formula, space group, case, theory, remark, result
BiLiO₆Ti₂, "R3, no. 146", -2% biaxial strain parallel to (0001), PBEsol, -, "energy relative to the unstrained cell 7.864 meV/atom; mean in-plane stress, positive in tension -5.689 GPa"
AlGa₂O₆Sc, "R3, no. 146", "under biaxial strain of +3% in the (0001) plane, other dimensions fixed", PBE, doubtful, energy relative to the unstrained cell 25.96 meV/atom
Ba₂O₆SnTi, "P4mm, no. 99", "under uniaxial strain of +3% in the [110] direction, other dimensions fixed", PBEsol, -, "energy relative to the unstrained cell 9.396 meV/atom; uniaxial stress, positive in tension 7.397 GPa"
Al₆N₈SiZn, "Pm, no. 6", +1.5% biaxial strain parallel to (010), PET-OMat-S (machine-learned potential), -, "energy relative to the unstrained cell 5.867 meV/atom; mean in-plane stress, positive in tension 5.786 GPa"
NbO₅Ta, "Pmn2₁, no. 31", uniaxially strained by -1.5% along [001], PBEsol, -, "energy relative to the unstrained cell 2.232 meV/atom; uniaxial stress, positive in tension -3.340 GPa"
ordered ZrS₀.₅SeTe₀.₅, -, "nanosheet, biaxial strain ε_∥ = -1%", SevenNet-l3i5 (machine-learned potential), -, "energy relative to the unstrained cell 1.682 meV/atom; mean in-plane stress, positive in tension -0.652 N/m"
ordered W₀.₅Mo₁.₅N, "Cm, no. 8", -3% biaxial strain parallel to (001), PET-OMAD-S (machine-learned potential), -, "energy relative to the unstrained cell 31.31 meV/atom; mean in-plane stress, positive in tension -14.59 GPa"
ordered W₀.₅Mo₀.₅SSe, "P3m1, no. 156", uniaxially strained by +1% along [112̄0], GFN1-xTB (tight binding), -, "energy relative to the unstrained cell 0.872 meV/atom; uniaxial stress, positive in tension 1.517 GPa"
Mn₈SiZr₃, "P3m1, no. 156", uniaxially strained by -2.4% along [0001], CHGNet 0.3.0 (machine-learned potential), -, "energy relative to the unstrained cell 3.106 meV/atom; uniaxial stress, positive in tension -3.206 GPa"
As₃GaIn₂, "P6₃mc, no. 186", +1% biaxial strain parallel to (0001), PET-MAD-S 1.6 (machine-learned potential), -, "energy relative to the unstrained cell 2.131 meV/atom; mean in-plane stress, positive in tension 1.237 GPa"
2H-copper scandium oxide, -, -1% biaxial strain parallel to (0001), PET-OMat-S (machine-learned potential), -, "energy relative to the unstrained cell 1.848 meV/atom; mean in-plane stress, positive in tension -2.287 GPa"
ordered W₀.₅Mo₀.₅S₂, "P6̄m2, no. 187", "under uniaxial strain of +3% in the [112̄0] direction, other dimensions fixed", GFN1-xTB (tight binding), doubtful: it relaxed to a cell whose proportions differ from the given one's by over 8%, "energy relative to the unstrained cell 7.935 meV/atom; uniaxial stress, positive in tension 4.733 GPa"
Ge2SSe3, C2, -1% biaxial strain in the (100) plane, PBE, -, "energy relative to the unstrained cell 0.309 meV/atom; mean in-plane stress, positive in tension -0.143 GPa"
GeN₃O₂Y₃, "Fmm2, no. 42", +1.5% biaxial strain parallel to (001), CHGNet 0.3.0 (machine-learned potential), -, "energy relative to the unstrained cell 3.460 meV/atom; mean in-plane stress, positive in tension 2.760 GPa"
ilmenite cadmium metastannate, "R3̄, no. 148", +3% biaxial strain parallel to (101̄0), MACE-MPA-0+D3(BJ) (machine-learned potential), -, "energy relative to the unstrained cell 13.95 meV/atom; mean in-plane stress, positive in tension 5.447 GPa"
PbFCl-type bismuth(III) oxybromide, -, uniaxially strained by +0.75% along [100], MACE-MPA-0+D3(BJ) (machine-learned potential), -, "energy relative to the unstrained cell 0.323 meV/atom; uniaxial stress, positive in tension 0.667 GPa"
wurtzite InP, P63mc, -1% uniaxial strain along [0001], GFN1-xTB (tight binding), -, "energy relative to the unstrained cell 0.880 meV/atom; uniaxial stress, positive in tension -1.038 GPa"
ordered Ga₀.₅Al₀.₅As, "P3m1, no. 156", -0.8% biaxial strain parallel to (0001), PBEsol, -, "energy relative to the unstrained cell 1.556 meV/atom; mean in-plane stress, positive in tension -1.337 GPa"
AgBiClP, -, "nanosheet, biaxial strain ε_∥ = +2%", r2SCAN, -, "energy relative to the unstrained cell 3.774 meV/atom; mean in-plane stress, positive in tension 1.009 N/m"
tungsten mononitride, "I4/mmm, no. 139", +2.4% biaxial strain parallel to (001), PBE, doubtful, energy relative to the unstrained cell 28.95 meV/atom
ordered SrHf₀.₅Ti₀.₅O₃, "Amm2, no. 38", -0.75% biaxial strain parallel to (001), MACE-MPA-0 (machine-learned potential), -, "energy relative to the unstrained cell 1.470 meV/atom; mean in-plane stress, positive in tension -2.368 GPa"
platinum disulphide, "P3̄m1, no. 164", +1% biaxial strain parallel to (0001), LDA, -, "energy relative to the unstrained cell 2.578 meV/atom; mean in-plane stress, positive in tension 2.460 GPa"
ordered Cd₀.₂₅Zn₀.₇₅S₀.₅Te₀.₅, "P4̄m2, no. 115", "under biaxial strain of +1.6% in the (001) plane, other dimensions fixed", PBE, -, "energy relative to the unstrained cell 3.562 meV/atom; mean in-plane stress, positive in tension 1.632 GPa"
HfZrSn2S8, C2/m, "+1% uniaxial strain along [010], other dimensions held", MACE-MPA-0+D3(BJ) (machine-learned potential), -, "energy relative to the unstrained cell 0.764 meV/atom; uniaxial stress, positive in tension 1.044 GPa"
AgTe₂Y, "P4̄2₁m, no. 113", uniaxially strained by +2% along [110], MACE-MPA-0 (machine-learned potential), -, "energy relative to the unstrained cell 2.160 meV/atom; uniaxial stress, positive in tension 1.134 GPa"
tetragonal tungstia, "P4/nmm, no. 129", -1.5% biaxial strain parallel to (110), PBEsol, -, "energy relative to the unstrained cell 10.63 meV/atom; mean in-plane stress, positive in tension -8.598 GPa"
MoO₉W₂, "Cmmm, no. 65", "under biaxial strain of +2% in the (010) plane, other dimensions fixed", PBE, doubtful, energy relative to the unstrained cell 16.79 meV/atom
CaCdMg₂Se₄, "Cm, no. 8", +1% biaxial strain parallel to (001), r2SCAN, -, "energy relative to the unstrained cell 0.857 meV/atom; mean in-plane stress, positive in tension 0.508 GPa"
Al₂As₃Ga, "Imm2, no. 44", uniaxially strained by -3.6% along [100], MACE-MPA-0 (machine-learned potential), -, "energy relative to the unstrained cell 9.489 meV/atom; uniaxial stress, positive in tension -3.566 GPa"
iron monoselenide, "P6₃/mmc, no. 194", uniaxially strained by -1.5% along [11̄00], CHGNet 0.3.0 (machine-learned potential), -, "energy relative to the unstrained cell 0.788 meV/atom; uniaxial stress, positive in tension -1.180 GPa"
Co₃FeMnPd₃, "Pmmm, no. 47", shear strain of +4.5% between the [100] and [001] directions, PET-OMat-S (machine-learned potential), -, energy relative to the unstrained cell 8.816 meV/atom; shear stress 4.796 GPa
zinc-blende InSb, F-43m, +2% uniaxial strain along [110], WC, -, "energy relative to the unstrained cell 1.991 meV/atom; uniaxial stress, positive in tension 1.090 GPa"